Simulation summary

orthorhombic V2NbS in No. 63, (131) face | r2SCAN | surface energy per unit area: 2.05 J m⁻²